The reaction Mo(cht)(CO)2* + H2 → MoH(cht)(CO)2* + H* (with that H on an atom that held the fragment) on a-Si$_3$N$_4$ with 4.3 NH$_2$ and 4.3 NH groups per nm² after chemisorption of Mo(cht)(CO)$_3$ as Mo(cht)(CO)$_2$* with loss of CO (1.16 nm² supercell, gas pressure 10 Pa) was studied in transition-state theory on rev-vdW-DF2//r²SCAN+rVV10 (remark: not checked against measurements; a lower path may exist; its edge-sharing tetrahedra may be unusually reactive; one patch of a glass that a learned potential made; other bonds change too; the adsorbed and transition states count from slightly different forms of the surface; the product can fall back, so it assumes a further step that takes 1 s; the reference surface relaxed to a lower form; the slab has a lower form; with estimated vibrations), where its log10 of the net rate per site in s⁻¹, ignoring competing reactions (150 °C) equals -18.2, its log10 of the net rate per site in s⁻¹, ignoring competing reactions (250 °C) equals -16.8, its log10 of the net rate per site in s⁻¹, ignoring competing reactions (350 °C) equals -15.9 and its log10 of the net rate per site in s⁻¹, ignoring competing reactions (450 °C) equals -15.2. Within transition-state theory on ωB97M-V//r²SCAN+rVV10, the reaction O-[C3H9Si]* + Ru(EtCp)2 → O-Ru(EtCp)* + [C3H9Si]EtCp (Ru(EtCp)2 = bis(ethylcyclopentadienyl)ruthenium) at a full inhibitor layer of hexamethyldisilazane (bound by SiMe3(NHSiMe3) + H* → SiC3H9* + SiC3H11N; 0.7 per nm²) on methylated amorphous SiO$_2$ as a model for SiOCH, with 2.8 Si–CH$_3$ nm⁻² and 1.4 OH nm⁻² (1.45 nm² supercell, gas pressure 10 Pa) (remark: not checked against measurements; from a constrained structure, not a true saddle; one patch of a glass that a learned potential made; the final products' energy is unknown; the slab may have a lower form; with estimated vibrations) is found to have a log10 of the net rate per site in s⁻¹, ignoring competing reactions (150 °C) of -44.6, a log10 of the net rate per site in s⁻¹, ignoring competing reactions (250 °C) of -36.3 and a log10 of the net rate per site in s⁻¹, ignoring competing reactions (350 °C) of -30.6.